First-principles data

Cs2PdBr4 [I4/mmm], on the lattice of Rb2PdBr4 by r²SCAN → calculated energy band gap 1.63 eV
cubic titanium trialuminide by HSE03 → calculated energy band gap 0.00 eV [experiment: TiAl3 (phase not stated): band gap 0 eV (metallic, no gap)]
tetragonal HfZrN2O [I4mm] by HSE06 → calculated energy band gap 2.85 eV
tetragonal VCrNi8 [P4/m] by optB86b-vdW → calculated energy band gap 0.00 eV